According to transition-state theory on ωB97M-V//r²SCAN+rVV10, the reaction Mo(MeCp)(CO)2(NO) → Mo(MeCp)(CO)(NO)* + CO (Mo(MeCp)(CO)2(NO) = dicarbonyl(methylcyclopentadienyl)(nitrosyl)molybdenum) on amorphous SiO2 with 4.1 OH per nm² (1.45 nm² cell, gas at 10 Pa) (remark: r2SCAN+rVV10 missed its lab check on sticking probabilities; a lower path may exist; one patch of a glass that a learned potential made; the slab has a lower form; with estimated vibrations) has a log10 of the net rate per site in s⁻¹, ignoring competing reactions (150 °C) of -8.6, a log10 of the net rate per site in s⁻¹, ignoring competing reactions (250 °C) of -7.2, a log10 of the net rate per site in s⁻¹, ignoring competing reactions (350 °C) of -6.3 and a log10 of the net rate per site in s⁻¹, ignoring competing reactions (450 °C) of -5.7.